Simulation summary

With TASK, we obtain for O interstitial (O_i) near the interface, o-HfO₂(100) on a-SiO₂ (0.5 Å from interface 1 inside amorphous SiO₂, coordinated by 1 Hf + 1 O in the +1 charge state and by 1 Hf + 1 Si in the -2 state) (remark: one site in one model; a metastable level in HSE06; the same calculation in HSE06 missed its lab check) an ε(+1/0) − E_VBM (orthorhombic HfO₂) of 1.37 eV, an ε(0/-1) − E_VBM (orthorhombic HfO₂) of 1.74 eV and an ε(-1/-2) − E_VBM (orthorhombic HfO₂) of 0.61 eV.